First-principles data

[DFT (LDA)] wurtzite GaN with 8.33% Ca and 8.33% Hf on the cation sublattice, (0001) film at -2% biaxial strain, one quasi-random Ga40Ca4Hf4N48 cell (remark: not checked against measurements): thickness-mode electromechanical coupling coefficient kt² = 1.6 %
[r2SCAN+rVV10] wurtzite GaN with 8.33% Zn and 8.33% Zr on the cation sublattice, (0001) film at 0% biaxial strain, one quasi-random Ga40Zn4Zr4N48 cell (remark: not checked against measurements): thickness-mode electromechanical coupling coefficient kt² = 3.6 %
[DFT (LDA)] wurtzite AlN with Ca on 25% of the cation sites and Zr on 25% of the cation sites, stress-free, one quasi-random Al24Ca12Zr12N48 cell (remark: the same calculation in r2SCAN+rVV10 missed its lab check): thickness-mode electromechanical coupling coefficient kt² = 34.7 %
[r2SCAN+rVV10] wurtzite AlN with Lu on 8.33% of the cation sites, (0001) film at +1% biaxial strain, one quasi-random Al44Lu4N48 cell (remark: this method missed its lab check): thickness-mode electromechanical coupling coefficient kt² = 11.8 %
[DFT-HSE06] (Mg, Hf)-codoped wurtzite AlN (12.5% and 12.5% of cation sites, respectively) with the dopants ordered into continuous columns parallel to c, stress-free, Al36Mg6Hf6N48 cell (remark: the same calculation in r2SCAN+rVV10 missed its lab check): thickness-mode electromechanical coupling coefficient kt² = 12.4 %
[r2SCAN+rVV10] B-substituted wurtzite Al0.75Sc0.25N (8.33% cation-site substitution), (0001) film at 0% biaxial strain, one quasi-random Al32Sc12B4N48 cell (remark: this method missed its lab check): thickness-mode electromechanical coupling coefficient kt² = 16.1 %
[DFT-HSE06] wurtzite BeO with Mg on 8.33% of the cation sites, stress-free, one quasi-random Be44Mg4O48 cell (remark: not checked against measurements): thickness-mode electromechanical coupling coefficient kt² = 1.5 %
[DFT-r2SCAN] cation-deficient wurtzite Al0.67Sc0.33N with 6.25% of cation sites vacant to compensate Hf on 18.8% of cation sites, stress-free, one quasi-random Al20Sc16Hf9N48 cell (remark: the same calculation in r2SCAN+rVV10 missed its lab check): thickness-mode electromechanical coupling coefficient kt² = 40.2 %
[DFT-HSE06] wurtzite AlN with Sr on 12.5% of the cation sites and Zr on 12.5% of the cation sites, stress-free, one quasi-random Al36Sr6Zr6N48 cell (remark: the same calculation in r2SCAN+rVV10 missed its lab check): thickness-mode electromechanical coupling coefficient kt² = 6.3 %
[DFT-r2SCAN] wurtzite GaN with 16.7% Zn and 16.7% Si on the cation sublattice, (0001) film at -2% biaxial strain, one quasi-random Ga32Zn8Si8N48 cell (remark: not checked against measurements): thickness-mode electromechanical coupling coefficient kt² = 0.5 %
[DFT-HSE06] wurtzite Al0.75Sc0.25N with substitutional Mg on 6.25% of cations, charge-compensated by N vacancies on 2.08% of the N sublattice, stress-free, one quasi-random Al33Sc12Mg3N47 cell (remark: the same calculation in r2SCAN+rVV10 missed its lab check): thickness-mode electromechanical coupling coefficient kt² = 19.5 %
[DFT-HSE06] wurtzite GaN with 25% Sr and 25% Ge on the cation sublattice, stress-free, one quasi-random Ga24Sr12Ge12N48 cell (remark: not checked against measurements): thickness-mode electromechanical coupling coefficient kt² = 2.4 %